First-principles data

formula	symmetry	case	method	remark	defect formation energy [eV]
YSc2AlN4	R-3m	neutral V_N center (next to 3 Sc and 3 Y), 32-atom supercell, referenced to the pure elements	SCAN	doubtful: it includes the strain energy of another functional's geometry	4.32
ordered In0.2Al0.8P0.8Sb0.2	R3m	neutral V_Sb center, 40-atom supercell, referenced to the pure elements	PBEsol+D3(BJ)	doubtful: it includes the strain energy of another functional's geometry	2.69
Mg4LaGa3	P4/mmm	neutral V_Ga center (9-fold site), 32-atom supercell, referenced to the pure elements	DFT (LDA)	doubtful: it includes the strain energy of another functional's geometry	1.90
MgZrTiO5	Cm	neutral V_O center (site 5 of 10), 48-atom supercell, referenced to the pure elements	DFT-PBEsol	-	5.52
ordered Zr0.5Ti0.5CuSi2	P4mm	neutral Cu_Zr center, 32-atom supercell, referenced to the pure elements	DFT (LDA)	doubtful: it includes the strain energy of another functional's geometry	4.13
EuSeO3Cl	Pnma	neutral V_O center (2-fold site), 24-atom supercell, referenced to the pure elements	DFT-PBEsol	-	1.69
SrRh2SiAs	I4mm	neutral V_Si center, 25-atom supercell, referenced to the pure elements	DFT-PBEsol	-	2.56
MgFe6P4	P-6m2	neutral Fe vacancy (4-fold site), 33-atom cell, from the pure elements	DFT-PBEsol	-	1.33
ordered In0.4Ga0.6As0.6Sb0.4	Cm	neutral In_Ga center (next to 3 As and 1 Sb), 30-atom supercell, referenced to the pure elements	MS-PBEl	doubtful: it includes the strain energy of another functional's geometry	0.17
ordered BaMg1.5Zn0.5	R-3m	neutral O_i center, 24-atom supercell, referenced to the pure elements	MACE-MPA-0 (machine-learned potential)	-	-4.72
TaW4Ir5	P4/mmm	neutral V_W center (site 2 of 2), 40-atom supercell, referenced to the pure elements	DFT-r2SCAN	-	2.99
LuPdAs	P31m	neutral Pd_Lu center, 27-atom supercell, referenced to the pure elements	PET-MAD-S 1.6 (machine-learned potential)	-	2.80
ErAl3B4O12	R32	neutral B vacancy (site 1 of 2), 40-atom cell, from the pure elements	MACE-MPA-0 (machine-learned potential)	-	10.79
Zr4InSiC2	P-6m2	neutral Zr_In center, 32-atom supercell, referenced to the pure elements	SG4	doubtful: it includes the strain energy of another functional's geometry	1.26
Cd2Zn4S3Se3	Pm	neutral Zn vacancy (site 2 of 4), 24-atom cell, from the pure elements	SevenNet-l3i5 (machine-learned potential)	-	3.24
TiCu2Al	P2/m	neutral Al_Cu center (next to 4 Al, 6 Cu and 2 Ti), 36-atom supercell, referenced to the pure elements	SCAN+rVV10	doubtful: it includes the strain energy of another functional's geometry	-0.68